Q: What does r2SCAN+rVV10 give for one Xe atom in hydrogen-free silicon oxycarbide glass with 9 atomic percent carbon (simulated as Si42C10O64) (at one cell's bottleneck, in a ring of 9 Si and 9 O atoms, centred 2.46 Å from the nearest atom of the undisturbed glass, closest contact Xe to O 2.73 Å, at the transition state) (remark: the glass is a bond-switching model)?
A: The net charge on the Xe atom by Bader partitioning is 0.06 e, the maximum displacement magnitude among the glass matrix atoms is 0.46 Å and the distortion energy of the glass matrix is 0.65 eV.

Q: What does r2SCAN+rVV10 give for one Xe atom in hydrogenated amorphous silicon carbon nitride (SiCN:H) with 39 at.% H (model composition Si36N22C28H54) (at one cell's lowest site, centred 2.79 Å from the nearest atom of the undisturbed glass, closest contact Xe to H 2.84 Å, at rest) (remark: the glass is a bond-switching model)?
A: The net charge on the Xe atom by Bader partitioning is 0.02 e, the maximum displacement magnitude among the glass matrix atoms is 0.08 Å and the distortion energy of the glass matrix is 0.01 eV.